Calculated properties

At the PET-OMat-S (machine-learned potential) level, CoNi2Cu (P-6m2, No. 187) shows a softest optical mode frequency at q = 0 (negative if unstable) of 91.32 cm^-1.